DFT results

Q: What does transition-state theory on rev-vdW-DF2//r2SCAN+rVV10 give for the reaction [C4H9S]* + WF6 → F* + [C4H9S]WF5* at a full inhibitor layer of butanethiol (bound by BuSH → C4H9S* + ½ H2; 6.1 per nm²) on clean W(110) (1.48 nm² slab cell, gas phase at 10 Pa) (remark: not checked against measurements; a higher saddle may lie on the way; an inhibitor lifts off the surface, over an unknown barrier; from a constrained structure, not a true saddle; includes a rearrangement of the surface; the adsorbed precursor is ionized, so this holds only at about one per cell; the product can fall back, so it assumes a further step that takes 1 s; the top may be a constrained point on the way into the layer; with estimated vibrations)?
A: The log10(net TOF / s⁻¹) at 250 °C, without competing reactions is -18.7, the log10(net TOF / s⁻¹) at 400 °C, without competing reactions is -17.6 and the log10(net TOF / s⁻¹) at 550 °C, without competing reactions is -16.9.

Q: What does transition-state theory on optB88-vdW//r2SCAN+rVV10 give for the reaction O-H* + HfCl4 → O-HfCl3* + HCl at a full inhibitor layer of trichloro(propyl)silane (bound by Si(nPr)Cl3 + H* → SiC3H7Cl2* + HCl; 2.5 per nm²), less one molecule per cell, on a-HfO2 (6.7 OH/nm²) (1.19 nm² slab cell, gas phase at 10 Pa) (remark: not checked against measurements; one patch of a glass that a learned potential made; with estimated vibrations)?
A: The log10(net TOF / s⁻¹) at 150 °C, without competing reactions is 2.7, the log10(net TOF / s⁻¹) at 250 °C, without competing reactions is 4.0 and the log10(net TOF / s⁻¹) at 350 °C, without competing reactions is 4.1.

Task: estimate the transition-state theory on optB88-vdW//r2SCAN+rVV10 result for the reaction MoCl5 → MoCl5* (between the inhibitors) at a full inhibitor layer of 1,2-ethanedithiol (bound by ethanedithiol → C2H5S2* + ½ H2; 3.4 per nm²) on clean TiN (100) facet (1.78 nm² slab cell, gas phase at 10 Pa) (remark: not checked against measurements; from a constrained structure, not a true saddle; its electronic state is in doubt; other bonds change too; the adsorbed precursor is ionized, so this holds only at about one per cell; the inhibitors move aside, over an unknown barrier; the product can fall back, so it assumes a further step that takes 1 s; the reference layer relaxed to a lower form; the top may be a constrained point on the way into the layer; with estimated vibrations).
Answer: log10(net TOF / s⁻¹) at 250 °C, without competing reactions 4.1, log10(net TOF / s⁻¹) at 400 °C, without competing reactions 2.4 and log10(net TOF / s⁻¹) at 550 °C, without competing reactions -0.6

Task: estimate the transition-state theory on rev-vdW-DF2//r2SCAN+rVV10 result for the reaction Si-H* + Mo(PhEt)2 → Si-Mo(PhEt)(PhEt·H)* (Mo(PhEt)2 = bis(ethylbenzene)molybdenum) on (101) face of α-cristobalite (SiO2) bearing 4.9 silicon–hydrogen bonds per square nanometer (1.63 nm² slab cell, gas phase at 10 Pa) (remark: this method missed its lab check on sticking probabilities; a lower path may exist; the path runs on past a lower product; the product can fall back, so it assumes a further step that takes 1 s; the saddle may be that of another motion; with estimated vibrations).
Answer: log10(net TOF / s⁻¹) at 150 °C, without competing reactions -23.8, log10(net TOF / s⁻¹) at 250 °C, without competing reactions -21.8, log10(net TOF / s⁻¹) at 350 °C, without competing reactions -20.5 and log10(net TOF / s⁻¹) at 450 °C, without competing reactions -19.5

Task: estimate the transition-state theory on rev-vdW-DF2//r2SCAN+rVV10 result for the reaction AlH3(NMe3) → AlH2(NMe3)* + H* (AlH3(NMe3) = trihydrido(trimethylamine)aluminium) at a full inhibitor layer of butanethiol (bound by BuSH → C4H9S* + ½ H2; 5.7 per nm²) on bare Ru(0001) (1.57 nm² cell, gas at 10 Pa) (remark: not checked against measurements; from a constrained structure, not a true saddle; other bonds change too; the inhibitors move aside, over an unknown barrier; the top may be a constrained point on the way into the layer; with estimated vibrations).
Answer: log10(net TOF / s⁻¹) at 150 °C, without competing reactions -28.2, log10(net TOF / s⁻¹) at 250 °C, without competing reactions -22.9 and log10(net TOF / s⁻¹) at 350 °C, without competing reactions -19.2

Q: What does transition-state theory on r2SCAN+rVV10 give for the reaction MoCl5 → MoCl4* + Cl* at a full inhibitor layer of butylphosphonic acid (bound by BuPO3H2 → PC4H10O3* + ½ H2; 5.4 per nm²), less one molecule per cell, on clean Cu(111) (1.48 nm² slab cell, gas phase at 10 Pa) (remark: not checked against measurements; each molecule is taken to wait as the bound ion; from a constrained structure, not a true saddle; the adsorbed precursor is ionized, so this holds only at about one per cell; the inhibitors move aside, over an unknown barrier; the product can fall back, so it assumes a further step that takes 1 s; the reference layer relaxed to a lower form; the top may be a constrained point on the way into the layer; with estimated vibrations)?
A: The log10(net TOF / s⁻¹) at 250 °C, without competing reactions is 0.0.